Calculated properties

At the GGA-PBEsol level, ordered HfGe0.5Sn0.5 (space group No. 160) (remark: without LO-TO splitting) shows a highest Γ-point phonon frequency of 221 1/cm.
According to BLYP, Cu3Pt2Co3 (space group No. 115) (+2.25% [001] uniaxial strain) has a net magnetic moment μ of 0.73 μ_B/atom.
At the LDA level, Pb2ZnI6 (space group P3m1) shows an average volume per atom of 35.8 Å^3/atom.
According to GGA-PBEsol, RuCoAl2 (space group P4/mmm) (-1.6% biaxial strain in the (001) plane) has a near-Fermi-level density of states (DOS, window half-width ≈ 0.2 eV) of 0.536 states/eV per atom, an average electron speed at the Fermi level of 4.102 10⁵ m/s, a total energy per atom referenced to zero strain of 7.128 meV atom⁻¹ and a mean in-plane stress (negative in compression) of -5.636 GPa.
According to GGA-PBE, SnZn2SiO6 (space group No. 146) (under biaxial strain of +3% in the (0001) plane, other dimensions fixed) has an average distance from each atom to its closest neighbor of 1.915 angstrom, a shortest center-to-vertex distance in the Si coordination polyhedron of 1.804 angstrom and a longest Si–neighbour distance in the first coordination sphere of 1.910 angstrom.
At the GGA-PBEsol level, Au2SnPr2 (space group No. 127) shows a ΔHf of -0.76 eV atom⁻¹.
At the PBE+D3(BJ) level, Mo3TaSe8 (space group No. 44) ((010)-plane biaxial strain: -0.5%) shows an average volume per atom of 19.9 Å^3/atom.
According to PET-OMat-S (machine-learned potential), cubic TiPbO3 (space group No. 221) has an arithmetic mean of the Voigt and Reuss shear moduli of 89.18 GPa, a polycrystalline Young's modulus (Hill) of 227.7 GPa, an elastic modulus C11 of 277.3 GPa, an elastic modulus C12 of 116.2 GPa, an elastic modulus C44 of 95.48 GPa and a ν (Hill average) of 0.277. Measurements on it find a C11 of 234 GPa (cubic paraelectric, 783 K) and a C44 of 62 GPa (cubic paraelectric, 783 K). Measurements on TiPbO3 (P4mm) find a Young's modulus of 81 GPa (298 K). Measurements on TiPbO3 (phase not stated) find a Poisson's ratio of 0.2 (approximate, ceramic with TiPbO3 main phase).
At the GGA-PBE level, ordered Si0.5Ge2.5N4 (space group No. 6) shows a CBM effective mass of 0.27 m0.
At the HSE06@PBE level, bromellite (BeO) (-1.5% [0001] uniaxial strain) shows a computed minimum direct band gap of 9.547 eV. Experimentally, unstrained BeO (P63mc) has a band gap of 10.59 eV (ground-state structure, not zinc-blende; at Γ).
At the GGA-PBEsol level, Cu2MnSn (space group Cmcm) (-2.25% biaxial strain in the (100) plane, other dimensions held) shows a net magnetic moment μ of 0.78 μ_B/atom. Experimentally, unstrained Cu2MnSn (Fm-3m) has a saturation moment per atom of 1.02 μB (printed as average moment per Mn atom).
At the rSCAN level, PdK2C2 (space group No. 164) shows an average volume per atom of 23.8 Å^3/atom.
According to GGA-PBE, GaIn4PAs4 (space group No. 107) ((001)-plane biaxial strain: +2.25%) has a near-Fermi-level density of states (DOS, window half-width ≈ 0.2 eV) of 0.608 states/eV per atom, a total energy per atom referenced to zero strain of 9.278 meV atom⁻¹ and a mean in-plane stress (negative in compression) of 2.667 GPa.
At the r²SCAN level, TaTiO4 (space group No. 65) shows a near-Fermi-level density of states (DOS, window half-width ≈ 0.2 eV) of 0.445 states/eV per atom, a spin polarization P close to the Fermi level of 72.92 % and a maximum spin magnetic moment on a single atom of 0.523 μ_B.
According to LDA, MoTaN2 (space group No. 187) has an average volume per atom of 9.9 Å^3/atom.
At the GGA-PBE level, Cd2SnGeO6 (space group R3) shows a hole eff. mass (directional harmonic avg.) of 2.025 m0.
At the GGA-PBE level, Sr3HfTi2O9 (space group P4/mmm) shows a volumetric mass density of 5.828 g cm⁻³, an average distance from each atom to its closest neighbor of 2.143 angstrom, a lattice parameter a of 4.025 angstrom, a c of 11.98 angstrom and an avg. NN distance at the Sr site (12 neighbors) of 2.839 angstrom.
According to r2SCAN0, cubic perovskite GeTiO3 has a computed energy gap of 4.13 eV.
At the LDA level, Ni6Pt5Mn (space group No. 123) shows a near-Fermi-level density of states (DOS, window half-width ≈ 0.4 eV) of 1.575 states/eV per atom, a spin polarization P close to the Fermi level of -21.19 % and a maximum spin magnetic moment on a single atom of 3.318 μ_B.
At the PET-OMat-S (machine-learned potential) level, hcp Ag (space group P63/mmc) (-0.75% biaxial strain in the (0001) plane) (remark: without LO-TO splitting) shows a highest Γ-point phonon frequency of 155 1/cm.
According to GGA-PBEsol, HfZrO4 (space group P-4m2) has a CBM effective mass of 0.88 m0.
At the SevenNet-0 (machine-learned potential) level, AlScGa2O6 (space group No. 146) (R3-ordered, unlike-pair fraction 88%) shows an average volume per atom of 10.2 Å^3/atom.
According to LAK, SnPt2Te6 (space group P-3m1) has a near-Fermi-level density of states (DOS, window half-width ≈ 0.2 eV) of 0.418 states/eV per atom.
According to HSE03, Cd2Cu3Co3N2 (space group No. 115) (under biaxial strain of +2.4% in the (001) plane, other dimensions fixed) has a net magnetic moment μ of 0.47 μ_B/atom.